| Formula | Symmetry | Functional | Result | experiment |
|---|---|---|---|---|
| BiAlTeO6 | P312 | the RPA on formation and cohesion (on r2SCAN's orbitals) | formation energy by the RPA -1.88 eV per atom; cohesive energy by the RPA 4.40 eV per atom | - |
| Zn2TeSe | P-4m2 | DFT-r2SCAN | theoretical band gap 1.47 eV | ZnSe0.5Te0.5 (alloy, F-43m): band gap = 2.3 eV |